DFT results

* SrN3Cl (P2_1/m): DFT (r2SCAN) (remark: doubtful) hole mass (harmonic mean over directions) 9.254 m_e
* TlScTe2 (R3m): DFT (r2SCAN) (remark: doubtful: the gap is so narrow that the bands may be inverted) hole mass (harmonic mean over directions) 0.225 m_e
* FrScTe2 (P63/mmc): DFT (PBEsol) hole mass (harmonic mean over directions) 0.329 m_e, shear modulus (Hill average) 18.29 GPa, Young's modulus (Hill average) 46.09 GPa, elastic constant C11 50.38 GPa, elastic constant C12 19.86 GPa
* ScSb3Se4S2 (Pm): r²SCAN+D3(BJ)-ATM hole mass (harmonic mean over directions) 0.324 m_e
* Hg3GeSe4 (C2): rVV10 hole mass (harmonic mean over directions) 0.875 m_e, shear modulus (Hill average) 8.18 GPa, Young's modulus (Hill average) 21.99 GPa, Poisson's ratio (Hill average) 0.344
* CdHg2Zn2Se5 (R3m): mTASK hole mass (harmonic mean over directions) 0.260 m_e
* RbBrF2 (P6_3/mmc): revTPSS hole mass (harmonic mean over directions) 3.083 m_e
* SrCa2NSb (P4/mmm): DFT (r2SCAN) hole mass (harmonic mean over directions) 0.216 m_e
* CsLiSnS2 (C2/m): r²SCAN+D3(BJ)-ATM hole mass (harmonic mean over directions) 1.496 m_e
* GaVO4 (gallium orthovanadate) (C2/m): DFT (r2SCAN) (remark: doubtful: two programs disagree under PBEsol) hole mass (harmonic mean over directions) 2.028 m_e
* MgAg2TiSe4 (I-4): DFT (LDA) hole mass (harmonic mean over directions) 0.873 m_e
* Cs2Sn2Br4ClI (Amm2): DFT (PBEsol) hole mass (harmonic mean over directions) 0.074 m_e, shear modulus (Hill average) 7.22 GPa, Young's modulus (Hill average) 19.32 GPa, highest zone-centre vibration of the computed cell 162.2 cm⁻¹, Poisson's ratio (Hill average) 0.338, longitudinal speed of sound in a polycrystal 2.624 km/s
* AgCuIn2Se2S2 (P1): r²SCAN+rVV10+SOC hole mass (harmonic mean over directions) 0.232 m_e, energy of mixing from AgCuIn2Se4 and AgCuIn2S4 in the I-4 structure 1.063 meV/atom
* KIrTe2 (P6_3/mmc): SCAN hole mass (harmonic mean over directions) 0.662 m_e
* Y2WN4 (Fddd): DFT (r2SCAN) hole mass (harmonic mean over directions) 1.456 m_e
* ScAuS2 (P3m1): DFT (PBEsol) (remark: doubtful: two programs disagree under PBEsol) hole mass (harmonic mean over directions) 0.640 m_e